Computed values

| Formula | Space group | Case | Method | Remark | Transition level above valence band (+1/0) [eV] | Transition level below conduction band (+1/0) [eV] | Transition level above valence band (0/-1) [eV] | Transition level below conduction band (0/-1) [eV] |
|---|---|---|---|---|---|---|---|---|
| 2H-molybdenum ditelluride | P6_3/mmc, no. 194 | substitutional Ag on the Mo site | r2SCAN+rVV10 with HSE06 band edges | less sure for a partly filled d or f shell | 0.45 | 0.74 | 0.72 | 0.47 |